Relaxed structures from a DFT study of these cases:
- Mo(CO)6 adsorbed on a full inhibitor layer of N,N-dimethylaniline (bound by PhNMe2 → C8H10N* + ½ H2; 2.2 per nm²) on bare TiN(100)
- Mo(CO)6 adsorbed on a full inhibitor layer of N,N-dimethylaniline (bound by PhNMe2 → C8H10N* + ½ H2; 2.2 per nm²), less one molecule per cell, on bare TiN(100)

They can include metastable forms and reference structures, such as a clean host or a free molecule. Learned potentials proposed many of the starting structures, and made any amorphous part.

A slab (C30H30MoN83O6Ti80), relaxed in r2SCAN+rVV10 with the first 80 atoms held:
230
Lattice="13.3585 0 0 0 13.3585 0 0 0 25" pbc="T T F"
N 0 0 6
N 6.679 0 6
Ti 4.676 0.668 6
Ti 11.355 0.668 6
N 2.672 1.336 6
N 9.351 1.336 6
Ti 0.668 2.004 6
Ti 7.347 2.004 6
N 5.343 2.672 6
N 12.023 2.672 6
Ti 3.34 3.34 6
Ti 10.019 3.34 6
N 1.336 4.008 6
N 8.015 4.008 6
Ti 6.011 4.676 6
Ti 12.691 4.676 6
N 4.008 5.343 6
N 10.687 5.343 6
Ti 2.004 6.011 6
Ti 8.683 6.011 6
N 0 6.679 6
N 6.679 6.679 6
Ti 4.676 7.347 6
Ti 11.355 7.347 6
N 2.672 8.015 6
N 9.351 8.015 6
Ti 0.668 8.683 6
Ti 7.347 8.683 6
N 5.343 9.351 6
N 12.023 9.351 6
Ti 3.34 10.019 6
Ti 10.019 10.019 6
N 1.336 10.687 6
N 8.015 10.687 6
Ti 6.011 11.355 6
Ti 12.691 11.355 6
N 4.008 12.023 6
N 10.687 12.023 6
Ti 2.004 12.691 6
Ti 8.683 12.691 6
Ti 0 0 8.112
Ti 6.679 0 8.112
N 4.676 0.668 8.112
N 11.355 0.668 8.112
Ti 2.672 1.336 8.112
Ti 9.351 1.336 8.112
N 0.668 2.004 8.112
N 7.347 2.004 8.112
Ti 5.343 2.672 8.112
Ti 12.023 2.672 8.112
N 3.34 3.34 8.112
N 10.019 3.34 8.112
Ti 1.336 4.008 8.112
Ti 8.015 4.008 8.112
N 6.011 4.676 8.112
N 12.691 4.676 8.112
Ti 4.008 5.343 8.112
Ti 10.687 5.343 8.112
N 2.004 6.011 8.112
N 8.683 6.011 8.112
Ti 0 6.679 8.112
Ti 6.679 6.679 8.112
N 4.676 7.347 8.112
N 11.355 7.347 8.112
Ti 2.672 8.015 8.112
Ti 9.351 8.015 8.112
N 0.668 8.683 8.112
N 7.347 8.683 8.112
Ti 5.343 9.351 8.112
Ti 12.023 9.351 8.112
N 3.34 10.019 8.112
N 10.019 10.019 8.112
Ti 1.336 10.687 8.112
Ti 8.015 10.687 8.112
N 6.011 11.355 8.112
N 12.691 11.355 8.112
Ti 4.008 12.023 8.112
Ti 10.687 12.023 8.112
N 2.004 12.691 8.112
N 8.683 12.691 8.112
N 6.68 0.007 10.249
N 13.355 0.004 10.245
Ti 4.701 0.652 10.224
Ti 11.366 0.662 10.237
N 2.68 1.336 10.237
N 9.357 1.337 10.248
Ti 0.669 1.987 10.234
N 12.017 2.67 10.244
Ti 3.331 3.378 10.225
Ti 9.992 3.355 10.25
N 1.335 3.999 10.248
Ti 6.019 4.676 10.246
Ti 12.708 4.665 10.227
N 4.008 5.341 10.248
N 10.691 5.339 10.244
Ti 2.017 5.993 10.22
Ti 8.673 5.977 10.235
N 0.005 6.683 10.237
N 6.681 6.676 10.245
Ti 4.677 7.305 10.224
Ti 11.346 7.336 10.215
N 2.676 8.013 10.239
N 9.35 8.014 10.232
Ti 0.675 8.701 10.226
Ti 7.347 8.678 10.229
N 5.339 9.348 10.242
N 12.019 9.357 10.239
Ti 3.326 10.029 10.231
Ti 10.004 10.041 10.225
N 1.34 10.686 10.248
N 8.018 10.686 10.247
Ti 6.045 11.371 10.221
Ti 12.723 11.374 10.226
N 4.008 12.022 10.237
N 10.685 12.029 10.241
Ti 1.97 12.684 10.227
Ti 8.649 12.704 10.238
Ti 7.359 2.003 10.252
N 5.343 2.671 10.251
N 8.006 4.004 10.287
Ti 2.66 1.338 12.222
Ti 5.342 2.649 12.234
Ti 12.037 2.66 12.23
Ti 0 6.688 12.219
Ti 2.675 8.013 12.233
Ti 9.351 8.02 12.216
Ti 12.024 9.347 12.22
Ti 5.34 9.353 12.219
Ti 4.016 12.024 12.229
Ti 10.694 12.026 12.234
N 11.359 0.668 12.339
Ti 9.339 1.345 12.299
N 3.348 3.327 12.329
Ti 1.35 4.015 12.343
N 5.944 4.658 12.316
Ti 10.726 5.351 12.281
N 1.974 6.022 12.3
N 8.741 6.052 12.286
Ti 6.65 6.707 12.33
Ti 8.01 10.689 12.349
N 5.999 11.329 12.317
N 12.681 11.332 12.323
N 2.017 12.699 12.325
N 8.696 12.69 12.333
N 4.665 0.666 12.354
N 0.671 1.996 12.371
N 7.334 1.997 12.377
N 10.043 3.342 12.365
N 12.704 4.678 12.357
N 4.672 7.355 12.35
N 11.365 7.363 12.359
N 0.664 8.678 12.374
N 7.342 8.685 12.357
N 3.347 10.014 12.371
N 10.028 10.017 12.365
Ti 1.337 10.7 12.352
Ti 7.994 4.065 12.539
Ti 3.98 5.329 12.478
Ti 0.018 13.334 12.461
Ti 6.697 13.319 12.466
C 7.503 5.186 14.301
O 6.965 6.295 14.373
O 9.309 1.38 14.549
O 10.847 5.429 14.619
C 3.446 5.598 14.626
C 6.551 12.885 14.613
C 13.211 12.913 14.623
H 1.903 1.802 14.684
H 3.417 2.79 14.74
H 13.167 2.866 14.71
N 1.617 3.897 14.708
H 8.805 8.92 14.748
N 8.022 10.863 14.716
N 1.427 10.978 14.721
H 3.543 11.168 14.708
H 2.632 12.718 14.739
H 2.365 9.106 14.778
H 10.143 10.891 14.768
H 9.355 12.505 14.78
H 11.839 1.194 14.853
H 5.351 1.291 14.867
H 4.958 7.103 14.873
C 8.886 2.355 15.05
C 2.395 2.694 15.095
H 13.022 4.598 15.1
H 7.069 8.997 15.087
H 0.623 9.059 15.132
C 9.305 11.484 15.145
C 2.669 11.696 15.108
C 0.258 3.702 15.246
C 10.021 4.868 15.233
C 12.263 0.315 15.327
C 5.69 0.369 15.333
C 2.313 5.07 15.281
C 4.084 6.645 15.314
C 8.025 9.489 15.259
C 1.545 9.618 15.284
C 6.952 11.716 15.29
C 0.311 11.762 15.297
Mo 8.404 4.03 16.007
H 2.411 2.594 16.187
H 9.362 11.506 16.239
H 2.765 11.722 16.198
H 0.269 3.424 16.306
H 8.264 9.47 16.326
H 1.797 9.632 16.349
C 6.425 3.541 16.377
C 1.854 5.577 16.498
C 3.66 7.144 16.544
C 6.447 11.389 16.549
C 13.164 11.388 16.543
C 5.212 0.085 16.609
O 5.306 3.389 16.56
C 11.775 13.341 16.588
H 0.979 5.167 16.981
C 8.03 5.812 16.989
H 4.209 7.95 17.021
H 0.146 10.491 17.04
H 11.038 0.614 17.074
H 4.554 0.783 17.116
C 2.524 6.618 17.132
H 6.737 10.476 17.052
C 5.57 12.247 17.206
C 12.214 12.175 17.189
O 7.832 6.83 17.466
C 9.19 3.239 17.695
H 2.156 6.994 18.08
H 11.835 11.87 18.158
H 5.191 11.978 18.186
O 9.667 2.797 18.641
